| formula | symmetry | functional | remark | E$_{mix}$ (ref. CsPbBr$_{3}$ and CsCdBr$_{3}$, both Pm-3m) [meV per atom] |
|---|---|---|---|---|
| Cs4CdPb3Br12 | Im-3m | PBEsol | doubtful: the cell and its end members may not have kept one structure | 4.058 |